First-principles data

AuIrO2 in P6_3/mmc by RPA@r2SCAN => formation enthalpy -0.36 eV/atom
BaAg2SiTeS2Se in Cm by DFT-r2SCAN => formation enthalpy -0.91 eV/atom
Fe2Co3Ni in P4mm by DFT-PBEsol => formation enthalpy 0.03 eV/atom
RbKTl2Cu4Te4 in C2/m by SevenNet-l3i5 (machine-learned potential) => formation enthalpy -0.41 eV/atom
AgMg2GaSe4 in I-42m by BEEF-vdW => formation enthalpy -0.87 eV/atom
WNb2CN2 in Amm2 by PET-OMat-S (machine-learned potential) => formation enthalpy -0.74 eV/atom
Ca2SnSe2S2 in Pbam by r2SCAN+D3(BJ)-ATM => formation enthalpy -1.62 eV/atom
BiGaO3 in Cm by MS2 (remark: doubtful: it includes the strain energy of another functional's geometry) => formation enthalpy -1.67 eV/atom
HfNF in R-3m by DFT-PBEsol => formation enthalpy -2.57 eV/atom
HfTi3CN3 in Pm-3m by DFT (LDA) => formation enthalpy -1.85 eV/atom
ZrTiMo2N4 in Pmmm by DFT-PBEsol => formation enthalpy -1.08 eV/atom
RbKPdH2 in I4mm by DFT-PBEsol => formation enthalpy -0.23 eV/atom